Computed values

0.25 ML O(fcc)/Ir(111)-(2×2), surface Ir atom (bonded to 2 H and 9 Ir; 1.1 Å below the adsorbate-free surface's top heavy atom) beside reacted H2 (split into 2 × H (on Ir)), adsorbate coverage of 0.98 per nm² / r2SCAN on r2SCAN+rVV10 geometries (remark: other products may be lower) / Bader effective charge of iridium in the ground state -0.01 e / net Bader charge of the core-ionized iridium atom, core-hole charge included -0.19 e